N occupying the oxygen site in amorphous 4:1:1 In-Ga-Zn oxide, charge -1, as a nitride ion, with N bonded to In at 2.11 Å, In at 2.13 Å, In at 2.14 Å, In at 2.18 Å
functional: r2SCAN
remark: a learned potential made the glass
highest defect-mode frequency in the harmonic, fixed-host approximation: 653 1/cm
atoms-in-molecules (AIM) charge on that nitrogen atom: -1.55 e

F on O's site in amorphous In-Ga-Zn oxide (In:Ga:Zn = 3:1:2), charge +1, as a fluoride ion, with F bonded to In at 2.10 Å, In at 2.20 Å, In at 2.30 Å
functional: r2SCAN
remark: a learned potential made the glass
highest defect-mode frequency in the harmonic, fixed-host approximation: 423 1/cm
atoms-in-molecules (AIM) charge on that fluorine atom: -0.78 e

Cl on O's site in amorphous In-Zn oxide (In:Zn = 1:5), charge -1, as a chloride ion, with two electrons trapped near it, with Cl bonded to Zn at 2.39 Å, Zn at 2.46 Å, Zn at 2.51 Å, In at 2.95 Å
functional: r2SCAN
remark: a learned potential made the glass; the ion has left its site, so it's more like an interstitial near a neutral vacancy; in a larger cell the conduction band may take its electrons
highest defect-mode frequency in the harmonic, fixed-host approximation: 291 1/cm
atoms-in-molecules (AIM) charge on that chlorine atom: -0.67 e

F on O's site in amorphous In-Ga-Zn oxide (In:Ga:Zn = 10:1:1), charge -1, as a fluoride ion, with two electrons trapped near it, with F bonded to Zn at 1.99 Å, In at 2.22 Å, In at 2.40 Å
functional: r2SCAN
remark: a learned potential made the glass; in a larger cell the conduction band may take its electrons
highest defect-mode frequency in the harmonic, fixed-host approximation: 344 1/cm
atoms-in-molecules (AIM) charge on that fluorine atom: -0.82 e

chlorine interstitial (Cl_i) in amorphous In-Zn oxide with In:Zn = 1:1, charge -1, as a chloride ion, with Cl bonded to In at 2.59 Å, Zn at 2.73 Å, Zn at 2.74 Å, In at 2.85 Å
functional: r2SCAN
remark: a learned potential made the glass
highest defect-mode frequency in the harmonic, fixed-host approximation: 243 1/cm
atoms-in-molecules (AIM) charge on that chlorine atom: -0.70 e

interstitial F in amorphous In-Ga-Zn oxide (In:Ga:Zn = 1:3:6), charge -1, as a fluoride ion, with F bonded to Ga at 1.95 Å, Zn at 2.02 Å
functional: r2SCAN
remark: a learned potential made the glass
highest defect-mode frequency in the harmonic, fixed-host approximation: 368 1/cm
atoms-in-molecules (AIM) charge on that fluorine atom: -0.79 e

Cl on O's site in amorphous In-Ga-Zn oxide (In:Ga:Zn = 2:1:2), charge +1, as a chloride ion, with Cl bonded to Ga at 2.20 Å, In at 2.69 Å, Zn at 2.79 Å
functional: r2SCAN
remark: a learned potential made the glass
highest defect-mode frequency in the harmonic, fixed-host approximation: 325 1/cm
atoms-in-molecules (AIM) charge on that chlorine atom: -0.63 e

interstitial Cl in amorphous In-Ga-Zn oxide (In:Ga:Zn = 1:1:2), charge -1, as a chloride ion, with Cl bonded to Zn at 2.42 Å, Zn at 2.57 Å, Zn at 2.78 Å, In at 2.90 Å
functional: r2SCAN
remark: a learned potential made the glass
highest defect-mode frequency in the harmonic, fixed-host approximation: 265 1/cm
atoms-in-molecules (AIM) charge on that chlorine atom: -0.70 e

N-for-O substitution in amorphous In-Ga oxide with 1 In to every 2 Ga, charge -1, as a nitride ion, with N bonded to Ga at 1.80 Å, Ga at 1.84 Å, In at 2.02 Å
functional: r2SCAN
remark: a learned potential made the glass
highest defect-mode frequency in the harmonic, fixed-host approximation: 867 1/cm
atoms-in-molecules (AIM) charge on that nitrogen atom: -1.60 e

F occupying the oxygen site in underdense a-InGaZnO4 (ρ = 4.75 g cm⁻³), charge -1, as a fluoride ion, with two electrons trapped near it, with F bonded to Zn at 2.13 Å, In at 2.24 Å, In at 2.45 Å
functional: r2SCAN
remark: a learned potential made the glass
highest defect-mode frequency in the harmonic, fixed-host approximation: 288 1/cm
atoms-in-molecules (AIM) charge on that fluorine atom: -0.81 e

fluorine interstitial (F_i) in amorphous In-Ga oxide with In:Ga = 1:1, q = -1, fluoride, d(F–In) = 2.22 Å, 2.35 Å, 2.53 Å
functional: r2SCAN
remark: a learned potential made the glass
highest defect-mode frequency in the harmonic, fixed-host approximation: 336 1/cm
atoms-in-molecules (AIM) charge on that fluorine atom: -0.81 e

F interstitial in 5:1:3 (In:Ga:Zn) amorphous In-Ga-Zn oxide, charge state -1, fluoride ion, bond lengths F–In 2.14 Å and F–Zn 2.21 Å
functional: r2SCAN
remark: a learned potential made the glass
highest defect-mode frequency in the harmonic, fixed-host approximation: 374 1/cm
atoms-in-molecules (AIM) charge on that fluorine atom: -0.81 e

H2O impurity (one molecule, intact or as two OH) in amorphous 1:3:2 In-Ga-Zn oxide, charge 0, as two hydroxyls, with O bonded to Zn at 2.03 Å, Zn at 2.07 Å, In at 2.17 Å, and O bonded to Zn at 1.98 Å, Ga at 2.03 Å
functional: r2SCAN
remark: a learned potential made the glass
highest defect-mode frequency in the harmonic, fixed-host approximation: 3422 1/cm
average Bader effective charge of the O in question: -1.30 e

Cl interstitial in 5:1:6 (In:Ga:Zn) amorphous In-Ga-Zn oxide, charge -1, as a chloride ion, with Cl bonded to Ga at 2.56 Å, Zn at 2.61 Å, Zn at 2.75 Å, In at 2.87 Å, In at 2.97 Å
functional: r2SCAN
remark: a learned potential made the glass
highest defect-mode frequency in the harmonic, fixed-host approximation: 244 1/cm
atoms-in-molecules (AIM) charge on that chlorine atom: -0.70 e

Cl occupying the oxygen site in amorphous 3:1:1 In-Ga-Zn oxide, charge -1, as a chloride ion, with two electrons trapped near it, with Cl bonded to Zn at 2.35 Å, In at 2.77 Å, In at 2.96 Å
functional: r2SCAN
remark: a learned potential made the glass; the ion has left its site, so it's more like an interstitial near a neutral vacancy; in a larger cell the conduction band may take its electrons
highest defect-mode frequency in the harmonic, fixed-host approximation: 275 1/cm
atoms-in-molecules (AIM) charge on that chlorine atom: -0.70 e

N on O's site in amorphous In-Ga-Zn oxide (In:Ga:Zn = 2:1:1), charge -1, as a nitride ion, with N bonded to Zn at 1.97 Å, In at 2.01 Å, In at 2.15 Å, In at 2.15 Å
functional: r2SCAN
remark: a learned potential made the glass
highest defect-mode frequency in the harmonic, fixed-host approximation: 768 1/cm
atoms-in-molecules (AIM) charge on that nitrogen atom: -1.50 e